Simulation summary

Within GGA-PBEsol, tetragonal Ba₅OSb₂Se (#123) (remark: without LO-TO splitting) is found to have a highest phonon wavenumber at q = 0 (without LO–TO splitting) of 230 1/cm.

Within HSE, tetragonal Cd₃Te₅Zn₂ (#119) is found to have an E_form of -0.60 eV/atom.